BaTaNbO6 in P-3 by PBEsol, at 300 K with vibrations → atomic volume at 300 K with phonon contributions (PBEsol) 15.50 Å³ per atom
YbAg4 in I4/m by PBEsol, at 300 K with vibrations → atomic volume at 300 K with phonon contributions (PBEsol) 18.99 Å³ per atom